Computed values

Ru(PF3)5/Ru(0001) adsorption system by detailed balance with unit sticking on r2SCAN+rVV10//rev-vdW-DF2 (remark: the same calculation in rev-vdW-DF2 missed its lab check on binding energies) => log10 k_des(200 °C) in s⁻¹ 10.3, log10 k_des(300 °C) in s⁻¹ 11.5, log10 k_des(400 °C) in s⁻¹ 12.4
SiH3F adsorbed on tetragonal MoSi2(110) with mixed Mo/Si termination by detailed balance with unit sticking on optB88-vdW//rev-vdW-DF2 (remark: the same calculation in rev-vdW-DF2 missed its lab check on binding energies) => log10 k_des(200 °C) in s⁻¹ 3.4, log10 k_des(300 °C) in s⁻¹ 5.6, log10 k_des(400 °C) in s⁻¹ 7.1
O2/C49-TiSi2(021) (Si-terminated, a < c < b) by detailed balance with unit sticking on RPBE//rev-vdW-DF2 (remark: the same calculation in rev-vdW-DF2 missed its lab check on binding energies; some starts fell apart, so it may be short-lived) => log10 k_des(200 °C) in s⁻¹ -5.2, log10 k_des(300 °C) in s⁻¹ -1.5, log10 k_des(400 °C) in s⁻¹ 1.1
MoOBr2/Mo(321) adsorption system by detailed balance with unit sticking on r2SCAN+rVV10//rev-vdW-DF2 (remark: the same calculation in rev-vdW-DF2 missed its lab check on binding energies; a pose with a barely broken bond is lower; some starts fell apart, so it may be short-lived) => log10 k_des(200 °C) in s⁻¹ -52.4, log10 k_des(300 °C) in s⁻¹ -40.0, log10 k_des(400 °C) in s⁻¹ -31.3